Formula & Space group & System & Method & Remark & Result \\
\hline
α-Ga2O3 & R-3c, rhombohedral & interstitial platinum atom (Pt_i) & HSE06 & the guest may have taken a host atom's site & shortest Pt–O bond length, q = +4 1.95 Å \\
ferroelectric LiO3Ta & - & platinum dopant on a lithium site (Pt_Li) & DD-RSH-CAM & - & shortest Pt–O bond length, q = -1 2.00 Å; platinum displacement from the lattice site in the -1 charge state 0.84 Å \\